Crystal, Symmetry, System, Functional, Remark, Result
SiHF3 adsorbed on Si-terminated CoSi2(111), -, -, detailed balance with unit sticking on rev-vdW-DF2, this method missed its lab check on binding energies, common logarithm of the desorption rate coefficient k_des in s⁻¹ at 200 °C 13.5; common logarithm of the desorption rate coefficient k_des in s⁻¹ at 300 °C 13.7; common logarithm of the desorption rate coefficient k_des in s⁻¹ at 400 °C 13.7
Mo (molybdenum), Im-3m, "Mo-site Cu impurity at the mixed dislocation (b = 1/2⟨111⟩, character angle 71°), b = 1/2⟨111⟩, line direction ⟨111⟩, slip plane (110), defect spacing of 8.1 Å along the line", PBEsol, -, "Cu nearest-neighbour distance in bulk 2.72 Å; net charge on the copper atom from Löwdin population analysis, in the bulk 0.59 e"